When ordered Hg$_{0.5}$Zn$_{0.5}$S (No. 156) (P3m1 chemical order, 25% hetero-pairs) is calculated with GGA-PBEsol, the unit-cell edge length a is 3.953 Å, the c is 13.14 Å, the calculated density is 6.162 g/cm3 and the mean nearest-neighbour distance is 2.394 Å. When H$_{12}$CuSnN$_2$O$_6$ (No. 2) (+1.5% (100) biaxial strain) is calculated with r2SCAN+D3(BJ), the unit-cell edge length a is 4.745 Å, the b is 5.594 Å, the c is 6.703 Å, the calculated density is 3.138 g/cm3, the mean nearest-neighbour distance is 1.093 Å and the shortest Sn–X distance (X in the first shell) is 2.053 Å. When PtMnAs (No. 189) (spin-unpolarized) is calculated with GGA-PBE, the unit-cell edge length a is 6.404 Å, the c is 3.773 Å, the calculated density is 12.08 g/cm3 and the mean nearest-neighbour distance is 2.419 Å. When EuAuSn2 (Cmcm) is calculated with PBE+U, the unit-cell edge length a is 4.786 Å, the b is 18.53 Å and the c is 9.853 Å.